| Formula | Symmetry | Case | Functional | Remark | Result |
|---|---|---|---|---|---|
| Hg2Ge2PAs3 | C2 | - | DFT-PBEsol | - | calculated gap between filled and empty levels 0.000 eV |
| monoclinic Y3Cu2Ga9 | C2/m | tin substitutional on gallium (6-fold site), 1/18 substitution | optPBE-vdW | doubtful: it includes the strain energy of another functional's geometry | substitution energy 0.42 eV |
| hexagonal MoRu7(11-20) surface | P-6m2 | d_slab = 5.4 Å | DFT-r2SCAN | - | work function 4.44 eV |
| orthorhombic Cu2HgGeS2Te2 | Fmm2 | zinc substitutional on copper, 1/8 substitution | DFT-PBEsol | - | substitution energy -0.22 eV |
| monoclinic PbCd2Se3(010) surface | C2/c | d_slab = 18.5 Å | TM | - | electron affinity 4.00 eV |
| HfMoGe | Pnma | (001) surface, 16.5 Å film | DFT-HSE06 | - | density of states within about 0.2 eV of the Fermi level 0.419 states/eV per atom |
| tetragonal Zn3Al | P4/mmm | - | MACE-MPA-0 (machine-learned potential) | without LO-TO splitting | top optical phonon 195 cm-1 |
| orthorhombic Pd2B | Pnnm | - | GAM | - | density of states within about 0.4 eV of the Fermi level 0.263 states/eV per atom |
| Cd4Hg3S6Se | Cm | - | PET-OMat-S (machine-learned potential) | - | energy of formation -0.42 eV/atom |
| BaH4O3 | Pmc21 | neutral H vacancy (site 3 of 3), 32-atom cell, from the pure elements | DFT (LDA) | doubtful: it includes the strain energy of another functional's geometry | defect formation energy 3.50 eV |
| orthorhombic La2CoAl8 | Cmmm | mercury substitutional on aluminum (site 3 of 3), 1/24 substitution | DFT-r2SCAN | - | substitution energy 0.74 eV |
| trigonal Mn2GeI6 | P-31m | isolated sheet, 2L | DFT (LDA) | not the ground state | largest spin moment on one atom 4.286 μB |